First-principles data

We ran WC on ordered Ni3Sn0.25Si0.75 [#123] and found that its density of states within about 0.4 eV of the Fermi level is 0.660 states/eV per atom.
When SrCa3Ir2Ag2N2 [#65] is calculated with r²SCAN, the density of states within about 0.4 eV of the Fermi level is 0.365 states/eV per atom and the energy relative to the Fmmm order is -9.930 meV/atom.
We ran PBEsol+SOC on bixbyite Ni2O3 and found that its density of states within about 0.4 eV of the Fermi level is 0.724 states/eV per atom and its largest spin moment on one atom is 0.006 μB.
We ran rev-vdW-DF2 on 1T'-MoTe2 and found that its density of states within about 0.4 eV of the Fermi level is 0.377 states/eV per atom.
We ran GGA-PBEsol on TaNb2Mo2W6 [#8] and found that its density of states within about 0.4 eV of the Fermi level is 0.448 states/eV per atom.
When FeMn3Pt3 [#1] is calculated with TASK, the density of states within about 0.4 eV of the Fermi level is 0.590 states/eV per atom and the largest spin moment on one atom is 4.085 μB.
When NbPd3Ge2 [#194] is calculated with GGA-PBEsol, the density of states within about 0.4 eV of the Fermi level is 0.700 states/eV per atom.
When PtCoSi4 [#166] is calculated with AM05, the density of states within about 0.4 eV of the Fermi level is 0.225 states/eV per atom.
We ran r2SCAN+D3(BJ) on Ti3VC2P2 [P-3m1] (+3.6% uniaxial strain along [0001]) and found that its density of states within about 0.4 eV of the Fermi level is 0.435 states/eV per atom, its energy relative to the unstrained cell is 14.54 meV/atom and its uniaxial stress, positive in tension is 10.50 GPa.
When Zr2FeAl3 [#166] (UUDD spin arrangement) is calculated with r²SCAN, the density of states within about 0.4 eV of the Fermi level is 0.765 states/eV per atom and the largest spin moment on one atom is 2.610 μB.
We ran vdW-DF3-opt1 on ZrTeSe [P1] (P1 order with 54% unlike pairs) and found that its density of states within about 0.4 eV of the Fermi level is 0.354 states/eV per atom.
We ran DFT-LDA on Sc8AlInBi2N4 [#44] and found that its density of states within about 0.4 eV of the Fermi level is 0.499 states/eV per atom.
We ran HSE on Hf6ZrTiN2 [#123] (P4/mmm site ordering, fraction of unlike pairs = 33%) and found that its density of states within about 0.4 eV of the Fermi level is 0.702 states/eV per atom.
We ran BLYP on TaWB [#127] and found that its density of states within about 0.4 eV of the Fermi level is 0.436 states/eV per atom.
We ran DFT-LDA on Y2HfTaZn12 [#187] and found that its density of states within about 0.4 eV of the Fermi level is 0.424 states/eV per atom.
We ran optB88-vdW on PtTiNb2S8 [P3m1] (at 4.5 GPa) and found that its density of states within about 0.4 eV of the Fermi level is 0.385 states/eV per atom.